compound & system & theory & remark & ¹⁷O quadrupolar coupling constant C_Q [MHz] & electric field gradient asymmetry parameter \\
\hline
a-InGaZnO4 (cooling rate 270 K/ps) & O atom (bonded to 2 Ga and 1 Zn; 2.95 Å from the defect) at an O vacancy holding one H (charge +1; as H on metal; the missing O was bonded to 2 In, 1 Ga and 1 Zn; nearest metals In at 2.0 Å, Zn at 2.2 Å, In at 2.8 Å, Ga at 3.3 Å and Ga at 3.5 Å) & r2SCAN & such values missed their lab check; a learned potential made the glass; includes a lasting rearrangement of the glass & 5.22 & 0.59 \\